Computed values

With HSE06, we obtain for the (Sr(Hf) + Sc(Hf)) complex in HfZrO4 (Pc) (polar orthorhombic phase, Hf and Zr in alternate (001) planes, charge 0, spin 1/2, about C1 symmetry, nucleus: Sr with 8 O at 2.32 to 3.12 Å, part of the defect, 2.32 Å from the atom with the most spin) (remark: a lower, rearranged state exists; the isotropic part lacks core polarization) an isotropic ⁸⁷Sr hyperfine coupling a of -19.7 MHz and an axial ⁸⁷Sr hyperfine coupling b (A∥ = a + 2b) of -7.50 MHz.

Calculations on Sc on Hf's site next to W on Hf's site in monoclinic HfO2 (P21/c) (charge +2, spin 1/2, about C1 symmetry, nucleus: O with 2 Hf at 2.14 to 2.25 Å and 1 Sc at 2.18 Å, with the most spin) with r2SCAN on HSE06 geometries yield a quadrupole coupling eQVzz/h of ¹⁷O of -12.3 MHz and a net spin on the atom (in its Voronoi cell) of 0.713 electrons.

Calculations on an O atom (bonded to 3 In and 1 Ga at 1.87 to 2.31 Å) in amorphous oxide of In and Ga in the atomic ratio 1:1 (pristine, quenched model 8) with r²SCAN (remark: such values missed their lab check; a learned potential made the glass) yield a quadrupole coupling C_Q of ¹⁷O of -3.29 MHz and a field-gradient asymmetry η of 0.32.

Calculations on an unsupported (001) nanosheet comprising 2 cationic layers of m-ZrO2 (P21/c) (F substituted for O at 2 F per O, 2 O replaced per 27 Å² on each face) with r2SCAN+rVV10 (remark: not checked against measurements; the bare film is only metastable) yield an energy change from the bare film (per O replaced by 2 F, taking up HF and giving off H2O, negative if favorable) of -2.533 eV and a change in ionisation energy from the bare film (from the bulk band edge, mean of both faces) of 2.49 eV.

With LAK on r2SCAN geometries, we obtain for an O atom (bonded to 3 In; 3.90 Å from the defect) at an O vacancy (charge +2; the missing O was bonded to 2 In and 1 Ga; nearest metals Ga at 2.0 Å, In at 2.2 Å, In at 2.6 Å, In at 3.0 Å and Ga at 3.4 Å) in amorphous oxide of In and Ga in the atomic ratio 2:1 (remark: such values missed their lab check; a learned potential made the glass) a quadrupole coupling C_Q of ¹⁷O of 3.92 MHz.

With r²SCAN, we obtain for an O atom (bonded to 4 Zn; 3.26 Å from the defect) at an O vacancy (charge +2; the missing O was bonded to 1 In and 3 Zn; nearest metals Zn at 2.3 Å, In at 2.4 Å, Zn at 2.8 Å, Zn at 2.9 Å and Zn at 3.0 Å) in amorphous In-Zn oxide (In:Zn = 1:2) (remark: not checked against measurements; a learned potential made the glass; without the cell's charged background, about 0.2 eV higher per unit of positive charge; with the core hole its sign may differ) an initial-state O 1s binding-energy shift (relative to its element's mean in the defect-free film) of 0.40 eV and an initial-state O 1s binding-energy shift (relative to the same atom without the defect) of 0.35 eV.

Calculations on the reaction O-H* + SiH3(NiPr2) → O-SiH3* + HNiPr2 (first ligand exchange) on hydroxylated β-Ga2O3(010) facet with 5.8 terminal OH and 5.8 bridging OH per square nanometre (simulation box cross-sectional area: 1.37 nm2) with HSE06-D3(BJ)//r2SCAN+rVV10 yield a computed gap of the thin slab with its surface states (before the step) of 4.62 eV, a highest occupied level of the slab (before the step, relative to vacuum) of -7.79 eV and a lowest unoccupied level of the slab (before the step, relative to vacuum) of -3.17 eV.

With ωB97M-V//r2SCAN+rVV10, we obtain for the reaction Y* + pyridine(g) → Y(py)* (py = pyridine) at a top Y atom (originally bonded to 3 O and 3 F) on fluorinated bixbyite Y2O3(111) with 3.1 F/nm² (periodic surface cell, 1.94 nm² in area) (remark: not checked against measurements; a state may be metastable) a reaction energy of the ligand's uptake of -0.73 eV.

Calculations on the etch step (*Ge)2(*GeH)Ge(SH) + HF(g) + H2O(g) → (*Ge)(*GeH)GeF(SH) + *GeH + H2O(g) (HF breaking the Ge-Ge back bond, with H2O as the proton's relay) on SH/H-terminated Ge(100)-(2×1), one SH and one H per dimer, with the SH groups all on one side of the row (initial geometry of the site Ge: Ge–S 2.26 Å, Ge–Ge 2.45, 2.46 and 2.50 Å, 1.28 nm² in-plane cell) with transition-state theory on HSE06-D3(BJ)//r2SCAN+rVV10 (remark: r2SCAN+rVV10 missed its lab check on barriers) yield a log10 of the rate constant of crossing the barrier in s⁻¹ (from the adsorbed state, 25 °C) of -23.7, a log10 of the rate constant of crossing the barrier in s⁻¹ (from the adsorbed state, 250 °C) of -8.7 and a log10 of the rate constant of crossing the barrier in s⁻¹ (from the adsorbed state, 600 °C) of -0.7.

With BEEF-vdW on rev-vdW-DF2 geometries, we obtain for an ordered monolayer of the thiol C12H23F3S (R-SH → RS* + H*, R = 12,12,12-trifluorododecyl, H* on a surface anion) on clean α-Al2O3(0001) surface (3-molecule cell, 3.83 molecules/nm²) (remark: this kind of calculation missed its lab check; such changes were mostly too negative; protons moved, so the layer isn't quite the equation's product; includes a rearrangement of the surface; a surface atom has sunk, which raises the work function, and another form may be as low) a change in work function on coating (the step in the vacuum level, with no band bending) of 1.99 eV.

With GGA-PBEsol, we obtain for an ordered alloy with Os on 1 of 16 Cu sites in Cu (Fm-3m) (neutral Cu15Os cell with Im-3m symmetry, [110] tension, lateral contraction and shears free to relax) (remark: not checked against measurements; earlier instabilities weren't tested) an ideal tensile strength (first peak of the true stress) of 5.44 GPa, an engineering tensile strain at the peak stress of 7.0 % and a change in the ideal tensile strength from the pure host's of -4.0 %.

With HSE06-D3(BJ) on r2SCAN+rVV10 geometries, we obtain for ZrSSe(S-Zr-Se)/SnSe2 in AbC AbC stacking, ZrSSe on top and its atoms listed from the bottom (atomic planes listed from the bottom, A/B/C for anions, layers strained to share one in-plane unit cell) (remark: not checked against measurements) an electrostatic potential step (vacuum above minus below) of -49.2 mV.